Simulation summary

crystal	symmetry	case	theory	remark	E<sub>surf</sub> [J m-2]
Ag<sub>2</sub>W<sub>5</sub>(100) slab	No. 12	9.2 Å thick film	EAM (force field)	-	0.93
GaCdAsS(11-20) slab	No. 160	16.2 Å thick film	r2SCAN	-	0.55
YLa<sub>2</sub>O<sub>3</sub>(10-10) slab	No. 164	12.1 Å thick film	PBEsol	-	1.28
Fe2B	I4/mcm	(100) surface, 7.5 Å film	HSE06	doubtful: it includes the strain energy of another functional's geometry	3.12
InNb<sub>8</sub>(110) slab	No. 139	20.8 Å thick film	PET-OMat-S (machine-learned potential)	-	2.24
ordered MgS<sub>0.8</sub>Se<sub>0.2</sub>(100) slab	No. 139	3.7 Å thick film	r2SCAN	-	0.70
NiSn4	P4/nbm	(100) surface, 6.3 Å film	HSE03	doubtful: it includes the strain energy of another functional's geometry	0.33
hafnium germanate(010) slab	No. 18	10.0 Å thick film	LDA	doubtful: it includes the strain energy of another functional's geometry	1.50
CrCu8	I4/mmm	(001) surface, 3.6 Å film	MACE-MPA-0 (machine-learned potential)	-	1.41
AlGa<sub>3</sub>PSb<sub>3</sub>(11-20) slab	No. 156	4.2 Å thick film	r2SCAN	-	0.44
SnAu<sub>2</sub>(101) slab	No. 139	13.6 Å thick film	r2SCAN	-	0.57
MnNi3Zn2	P-3m1	(10-10) surface, 3.5 Å film	r2SCAN	-	2.01